| Crystal | Space group | System | Functional | Result |
|---|---|---|---|---|
| Au4AgCu2Sn5 | P3m1 | Ga_Au (site 2 of 4), 1 in 12 | DFT (r2SCAN) | cell length a 4.261 Å; c-axis length 16.07 Å; average of the 8 shortest interatomic distances from the doping site 2.851 Å; volumetric strain based on volume per atom 0.122 % |
| Pd3Bi2MnO8 | P-1 | Cd_Bi, 1 in 4 | DFT (r2SCAN) | cell length a 5.498 Å; b lattice parameter 5.911 Å; c-axis length 6.483 Å; average of the 7 shortest interatomic distances from the doping site 2.455 Å; volumetric strain based on volume per atom -2.583 % |